With r2SCAN+rVV10, we obtain for ordered Ba0.25Sr0.75Te [Pm-3m] (T/K = 300) a frequency below which heat is carried in 100 nm grains (50%) of 59 cm-1 and a frequency below which heat is carried in 100 nm grains (90%) of 88 cm-1.